{"compound": "Ti10CuSb5", "space_group": "C2", "system": "neutral O interstitial, 32-atom cell, from the pure elements", "method": "hybrid DFT (HSE06)", "remark": "doubtful: it includes the strain energy of another functional's geometry", "formation energy [eV]": -4.06}
{"compound": "Co3Mo4", "space_group": "P6/mmm, No. 191", "method": "GAM", "density of states within about 0.4 eV of the Fermi level [states/eV per atom]": 1.221, "shear modulus (Hill average) [GPa]": 132.1, "Young's modulus (Hill average) [GPa]": 338.0, "elastic constant C11 [GPa]": 435.9, "elastic constant C12 [GPa]": 212.8, "elastic constant C13 [GPa]": 110.6}